Calculated properties

Crystal, Space group, System, Functional, Remark, Result
Sc5Bi3S, P63/mcm, -, DFT (LDA), -, D(E) averaged from about 0.4 eV below to about 0.4 eV above EF 0.822 states/eV per atom
Mn-Fe-Ga compound Mn2FeGa, P4/mmm, "neutral V_Mn center, 32 atoms per supercell", DFT-r2SCAN, doubtful: it relaxed to a cell whose proportions differ from the given one's by over 8%, D(E) averaged from about 0.4 eV below to about 0.4 eV above EF 0.609 states/eV per atom; spin polarization near the Fermi level -50.72 %; net μ_spin per cell 70.97 μB; highest spin moment of any atom 3.592 μB
Ir-Co-Ag compound IrCo4Ag3, P3m1, "(11-20) slab, t_film = 5.3 Å", BLYP, -, magnetic moment 0.93 μB/atom
LaZnSi, P-6m2, -, DFT (LDA), -, D(E) averaged from about 0.4 eV below to about 0.4 eV above EF 0.668 states/eV per atom
thallium rhenium bromide Tl2ReBr6, C2/m, -, HSEsol, not the ground state, hole conductivity effective mass (directional harmonic mean) 1.290 m0; highest spin moment of any atom 2.198 μB
Sr3Al2O6, I4/mmm, "(101) surface, 7.4 Å film", DFT-r2SCAN, -, E_surf 1.04 J/m^2
barium lanthanum oxide Ba4LaO5, I4, "(1 0 0) slab, t_film = 4.3 Å", DFT-HSE06, -, WF 1.92 eV
Gd-Al compound GdAl, -, "thin film exposing the (110) face, around 8 angstroms thick, outermost aluminum swapped out for indium", DFT-PBEsol, -, WF 3.77 eV